YFe in I4₁/amd, No. 141
functional: r2SCAN meta-GGA
formation energy per atom: 0.12 eV/atom

TaRh₆Sb in Cmmm, No. 65
functional: r2SCAN meta-GGA
formation energy per atom: -0.32 eV/atom

InAlSnO₅ in P2₁/c, No. 14
functional: r2SCAN+rVV10
formation energy per atom: -2.27 eV/atom

CmSBr in Pmmn, No. 59
functional: r2SCAN+rVV10
formation energy per atom: -2.15 eV/atom

Hf₃S₅ in P1̄, No. 2
functional: r2SCAN+rVV10
formation energy per atom: -1.80 eV/atom

CsFeO₂ in I4̄2d, No. 122
functional: HSE06 hybrid DFT
formation energy per atom: -1.74 eV/atom

Mg2O in Fd-3m
functional: r2SCAN meta-GGA
formation energy per atom: -1.70 eV/atom

LuCuO₃ in Pnma, No. 62
functional: HSE06 hybrid DFT
formation energy per atom: -2.00 eV/atom

V₃C₂ in C2/m, No. 12, no spin
functional: r2SCAN meta-GGA
formation energy per atom: -0.63 eV/atom

Sr₂FeAuS₄ in Pm, No. 6
functional: r2SCAN meta-GGA
formation energy per atom: -1.37 eV/atom

CaY2O4 in I-42d
functional: r2SCAN meta-GGA
formation energy per atom: -3.59 eV/atom

Y₃S₅ in P6₃/mmc, No. 194
functional: r2SCAN+rVV10
formation energy per atom: -1.98 eV/atom

FeNbTe2 in Pmna
functional: r2SCAN meta-GGA
formation energy per atom: -0.35 eV/atom

CaNb₆Ga in Cmcm, No. 63
functional: r2SCAN meta-GGA
formation energy per atom: -0.10 eV/atom

Y₄Mn₃Co₃Al₂ in P6̄m2, No. 187
functional: r2SCAN meta-GGA
formation energy per atom: -0.20 eV/atom

Mn₂CoBe in P4₂/mnm, No. 136
functional: r2SCAN meta-GGA
formation energy per atom: -0.11 eV/atom